Lu-substituted InGaZnO4 (R3m, 11.1% of the In sublattice, 1.4×10²¹ cm⁻³), crystal with Ga and Zn in separate layers, periodic array of neutral dopants, at the undoped r2SCAN lattice, no spin-orbit coupling by TASK on r²SCAN geometries (remark: not checked against measurements) → conduction band velocity normalized to the undoped band's at the level one electron per dopant would reach (corrected for the dopant array's band folding) 1, spectral weight retained by the unfolded CB at the energy that one electron per dopant would fill it to 97 %, projection of the conduction band onto Lu atoms at the Fermi energy for one electron per dopant atom 0.7 %, site-projected conduction-band weight (replaced atom, before doping, at the level reached with one electron per dopant) 2.8 %
Ge (Fd-3m) with As on 0.781% of the Ge sites (3.4×10²⁰ cm⁻³), periodic array of neutral dopants, at the undoped r2SCAN lattice, no spin-orbit coupling, conduction band edge taken at L by HSE06 on r²SCAN geometries (remark: not checked against measurements) → band velocity at the Fermi surface normalized to the undoped band's (corrected for the dopant array's band folding) 1.02, unfolded-band spectral weight at k_F 96 %, proportion of the band's wavefunction weight on As sites at E = E_F 5.2 %, host band weight on the substitution site before doping (at the Fermi surface) 0.8 %
heavily gallium-doped 3C-SiC (F-43m, doping concentration 1.8×10²¹ cm⁻³, 3.7% C-site substitution), periodic array of neutral dopants, at the undoped r2SCAN lattice, no spin-orbit coupling by LAK on r²SCAN geometries (remark: not checked against measurements) → band velocity relative to the undoped band's (corrected for the array's band folding, valence band, at the level that one hole per dopant would reach) 0.78, fraction of spectral weight preserved in the unfolded valence band at the energy that one hole per impurity atom would reach 67 %, share of the band on Ga (valence band, at the level that one hole per dopant would reach) 2.1 %, share of the band on the replaced atom before doping (valence band, at the level that one hole per dopant would reach) 2.7 %
W-substituted InGaZnO4 (R3m, 25% of the In sublattice, 3.1×10²¹ cm⁻³), crystal with Ga and Zn in separate layers, periodic array of neutral dopants, at the undoped r2SCAN lattice, no spin-orbit coupling by r2SCAN (remark: not checked against measurements; dopant states pin the Fermi level, so the carrier count is an estimate) → band velocity relative to the undoped band's (corrected for the array's band folding, conduction band, at the level that 0.5 electrons per dopant would reach) 0.95, spectral weight kept by the unfolded band (conduction band, at the level that 0.5 electrons per dopant would reach) 92 %, share of the band on W (conduction band, at the level that 0.5 electrons per dopant would reach) 4.3 %, share of the band on the replaced atom before doping (conduction band, at the level that 0.5 electrons per dopant would reach) 6.2 %
Ge (Fd-3m) with P on 1.56% of the Ge sites (6.8×10²⁰ cm⁻³), periodic array of neutral dopants, at the undoped r2SCAN lattice, no spin-orbit coupling, conduction band edge taken at L by LAK on r²SCAN geometries (remark: not checked against measurements) → band velocity at the Fermi surface normalized to the undoped band's (corrected for the dopant array's band folding) 0.96, unfolded-band spectral weight at k_F 85 %, proportion of the band's wavefunction weight on P sites at E = E_F 7.2 %, host band weight on the substitution site before doping (at the Fermi surface) 1.6 %
heavily indium-doped 3C-SiC (F-43m, doping concentration 3.0×10²¹ cm⁻³, 6.25% C-site substitution), periodic array of neutral dopants, at the undoped r2SCAN lattice, no spin-orbit coupling by TASK on r²SCAN geometries (remark: not checked against measurements) → band velocity relative to the undoped band's (corrected for the array's band folding, valence band, at the level that one hole per dopant would reach) 0.99, fraction of spectral weight preserved in the unfolded valence band at the energy that one hole per impurity atom would reach 56 %, share of the band on In (valence band, at the level that one hole per dopant would reach) 0.7 %, share of the band on the replaced atom before doping (valence band, at the level that one hole per dopant would reach) 4.5 %
tin-doped SiGe (F-43m) with a dopant concentration of 8.7×10²⁰ atoms/cm³ (3.7% of the silicon replaced), ordered alloy, periodic array of neutral dopants, at the undoped r2SCAN lattice, no spin-orbit coupling by r2SCAN (remark: not checked against measurements) → conduction band velocity normalized to the undoped band's at the level one electron per dopant would reach (corrected for the dopant array's band folding) 1, spectral weight retained by the unfolded CB at the energy that one electron per dopant would fill it to 99 %, projection of the conduction band onto Sn atoms at the Fermi energy for one electron per dopant atom 1.7 %, site-projected conduction-band weight (replaced atom, before doping, at the level reached with one electron per dopant) 1.7 %
hexagonal ZnO (P63mc) in which H substitutes for 2.08% of the O (dopant concentration 8.8×10²⁰ cm⁻³), periodic array of neutral dopants, at the undoped r2SCAN lattice, site symmetry 3m, no spin-orbit coupling by LAK on r²SCAN geometries (remark: not checked against measurements; another form is close in energy, and other methods may prefer it) → band velocity at the Fermi surface normalized to the undoped band's (corrected for the dopant array's band folding) 0.91, unfolded-band spectral weight at k_F 91 %, proportion of the band's wavefunction weight on H sites at E = E_F 0.6 %, host band weight on the substitution site before doping (at the Fermi surface) 1.1 %
SiGe (F-43m) with N on 1.56% of the Ge sites (3.7×10²⁰ cm⁻³), ordered alloy, periodic array of neutral dopants, at the undoped r2SCAN lattice, site symmetry 3m, no spin-orbit coupling by r2SCAN (remark: not checked against measurements) → conduction band velocity normalized to the undoped band's at the level one electron per dopant would reach (corrected for the dopant array's band folding) 0.76, spectral weight retained by the unfolded CB at the energy that one electron per dopant would fill it to 62 %, projection of the conduction band onto N atoms at the Fermi energy for one electron per dopant atom 1.3 %, site-projected conduction-band weight (replaced atom, before doping, at the level reached with one electron per dopant) 0.8 %
SnO2 (P42/mnm) with S on 3.12% of the O sites (1.7×10²¹ cm⁻³), periodic array of neutral dopants, at the undoped r2SCAN lattice, site symmetry m, no spin-orbit coupling by TASK on r²SCAN geometries (remark: not checked against measurements; another form is close in energy, and other methods may prefer it) → conduction band velocity normalized to the undoped band's at the level one electron per dopant would reach (corrected for the dopant array's band folding) 0.97, spectral weight retained by the unfolded CB at the energy that one electron per dopant would fill it to 95 %, projection of the conduction band onto S atoms at the Fermi energy for one electron per dopant atom 2.2 %, site-projected conduction-band weight (replaced atom, before doping, at the level reached with one electron per dopant) 1.5 %
arsenic-doped 2H-WS2 (P63/mmc) at a doping level of 5.7×10²⁰ atoms/cm³ (1.56% S-site substitution), bulk layered crystal, periodic array of neutral dopants, at the undoped r2SCAN+rVV10 lattice, no spin-orbit coupling by TASK on r²SCAN+rVV10 geometries (remark: not checked against measurements) → band velocity at the Fermi surface normalized to the undoped band's (corrected for the dopant array's band folding) 0.97, unfolded-band spectral weight at k_F 88 %, proportion of the band's wavefunction weight on As sites at E = E_F 2.8 %, host band weight on the substitution site before doping (at the Fermi surface) 0.5 %
P-4m2 Si3Ge with 7.5×10²⁰ Ga atoms/cm³ occupying 6.25% of the Ge positions, ordered alloy, periodic array of neutral dopants, at the undoped r2SCAN lattice, no spin-orbit coupling by TASK on r²SCAN geometries (remark: not checked against measurements) → band velocity at the Fermi surface normalized to the undoped band's (corrected for the dopant array's band folding) 0.99, unfolded-band spectral weight at k_F 94 %, proportion of the band's wavefunction weight on Ga sites at E = E_F 4.9 %, host band weight on the substitution site before doping (at the Fermi surface) 2.2 %
ZnO (P63mc) with Br on 2.78% of the O sites (1.2×10²¹ cm⁻³), periodic array of neutral dopants, at the undoped r2SCAN lattice, no spin-orbit coupling by HSE06 on r²SCAN geometries (remark: not checked against measurements) → band velocity at the Fermi surface normalized to the undoped band's (corrected for the dopant array's band folding) 1.03, unfolded-band spectral weight at k_F 96 %, proportion of the band's wavefunction weight on Br sites at E = E_F 1.2 %, host band weight on the substitution site before doping (at the Fermi surface) 1.5 %
SiGe (F-43m) with B on 0.926% of the Ge sites (2.2×10²⁰ cm⁻³), ordered alloy, periodic array of neutral dopants, at the undoped r2SCAN lattice, no spin-orbit coupling by r2SCAN (remark: not checked against measurements) → band velocity at the Fermi surface normalized to the undoped band's (corrected for the dopant array's band folding) 0.99, unfolded-band spectral weight at k_F 99 %, proportion of the band's wavefunction weight on B sites at E = E_F 0.6 %, host band weight on the substitution site before doping (at the Fermi surface) 0.6 %
Lu-doped InGaZnO4 (R3m, 6.25% of Zn sites, 7.7×10²⁰ cm⁻³), crystal with Ga and Zn in separate layers, periodic array of neutral dopants, at the undoped r2SCAN lattice, no spin-orbit coupling by TASK on r²SCAN geometries (remark: not checked against measurements) → band velocity at the Fermi surface normalized to the undoped band's (corrected for the dopant array's band folding) 1, unfolded-band spectral weight at k_F 99 %, proportion of the band's wavefunction weight on Lu sites at E = E_F 0.5 %, host band weight on the substitution site before doping (at the Fermi surface) 0.5 %
P-4m2 Si3Ge with 7.5×10²⁰ B atoms/cm³ occupying 6.25% of the Ge positions, ordered alloy, periodic array of neutral dopants, at the undoped r2SCAN lattice, no spin-orbit coupling by TASK on r²SCAN geometries (remark: not checked against measurements) → band velocity at the Fermi surface normalized to the undoped band's (corrected for the dopant array's band folding) 0.99, unfolded-band spectral weight at k_F 98 %, proportion of the band's wavefunction weight on B sites at E = E_F 1.9 %, host band weight on the substitution site before doping (at the Fermi surface) 2.2 %
Si-doped GaN (P63mc, 2.78% of Ga sites substituted, 1.2×10²¹ cm⁻³), periodic array of neutral dopants, at the undoped r2SCAN lattice, no spin-orbit coupling by LAK on r²SCAN geometries (remark: not checked against measurements) → band velocity at the Fermi surface normalized to the undoped band's (corrected for the dopant array's band folding) 0.99, unfolded-band spectral weight at k_F 98 %, proportion of the band's wavefunction weight on Si sites at E = E_F 0.8 %, host band weight on the substitution site before doping (at the Fermi surface) 1.0 %
heavily tellurium-doped 3C-SiC (F-43m, doping concentration 1.5×10²¹ cm⁻³, 3.12% C-site substitution), periodic array of neutral dopants, at the undoped r2SCAN lattice, no spin-orbit coupling by HSE06 on r²SCAN geometries (remark: not checked against measurements; the mass is rough, as the band is strongly mixed) → band velocity at the Fermi surface normalized to the undoped band's (corrected for the dopant array's band folding) 1.04
InGaZnO4 (R3m) with Si on 11.1% of the In sites (1.4×10²¹ cm⁻³), crystal with Ga and Zn in separate layers, periodic array of neutral dopants, at the undoped r2SCAN lattice, no spin-orbit coupling by LAK on r²SCAN geometries (remark: not checked against measurements) → band velocity at the Fermi surface normalized to the undoped band's (corrected for the dopant array's band folding) 0.98, unfolded-band spectral weight at k_F 95 %, proportion of the band's wavefunction weight on Si sites at E = E_F 1.1 %, host band weight on the substitution site before doping (at the Fermi surface) 2.9 %
crystalline InAs (F-43m) containing 6.25 B_In impurities per hundred In sites (1.1×10²¹ cm⁻³), periodic array of neutral dopants, at the undoped r2SCAN+rVV10 lattice, no spin-orbit coupling by r2SCAN (remark: not checked against measurements; the doped cell is a semimetal) → conduction band velocity normalized to the undoped band's at the level one electron per dopant would reach (corrected for the dopant array's band folding) 0.92, spectral weight retained by the unfolded CB at the energy that one electron per dopant would fill it to 80 %, projection of the conduction band onto B atoms at the Fermi energy for one electron per dopant atom 4.6 %, site-projected conduction-band weight (replaced atom, before doping, at the level reached with one electron per dopant) 3.4 %
InP (F-43m) with C on 3.12% of the P sites (6.1×10²⁰ cm⁻³), periodic array of neutral dopants, at the undoped r2SCAN+rVV10 lattice, no spin-orbit coupling by LAK on r²SCAN geometries (remark: not checked against measurements) → band velocity at the Fermi surface normalized to the undoped band's (corrected for the dopant array's band folding) 0.97, unfolded-band spectral weight at k_F 98 %, proportion of the band's wavefunction weight on C sites at E = E_F 3.2 %, host band weight on the substitution site before doping (at the Fermi surface) 2.3 %
P-4m2 Si3Ge with 3.8×10²⁰ Al atoms/cm³ occupying 3.12% of the Ge positions, ordered alloy, periodic array of neutral dopants, at the undoped r2SCAN lattice, no spin-orbit coupling by TASK on r²SCAN geometries (remark: not checked against measurements) → band velocity at the Fermi surface normalized to the undoped band's (corrected for the dopant array's band folding) 0.97, unfolded-band spectral weight at k_F 92 %, proportion of the band's wavefunction weight on Al sites at E = E_F 2.1 %, host band weight on the substitution site before doping (at the Fermi surface) 1.1 %
nitrogen-doped SiGe (F-43m) with a dopant concentration of 2.2×10²⁰ atoms/cm³ (0.926% of the silicon replaced), ordered alloy, periodic array of neutral dopants, at the undoped r2SCAN lattice, no spin-orbit coupling by TASK on r²SCAN geometries (remark: not checked against measurements) → conduction band velocity normalized to the undoped band's at the level one electron per dopant would reach (corrected for the dopant array's band folding) 0.94, spectral weight retained by the unfolded CB at the energy that one electron per dopant would fill it to 95 %, projection of the conduction band onto N atoms at the Fermi energy for one electron per dopant atom 1.1 %, site-projected conduction-band weight (replaced atom, before doping, at the level reached with one electron per dopant) 0.4 %
4H-SiC:P (P63mc, [P] = 3.0×10²¹ cm⁻³, 6.25% of Si sites), periodic array of neutral dopants, site beside 4 C (quasi-cubic), at the undoped r2SCAN lattice, site symmetry 3m, no spin-orbit coupling by TASK on r²SCAN geometries (remark: not checked against measurements; another form is close in energy, and other methods may prefer it) → band velocity at the Fermi surface normalized to the undoped band's (corrected for the dopant array's band folding) 0.97, unfolded-band spectral weight at k_F 83 %, proportion of the band's wavefunction weight on P sites at E = E_F 17 %, host band weight on the substitution site before doping (at the Fermi surface) 4.1 %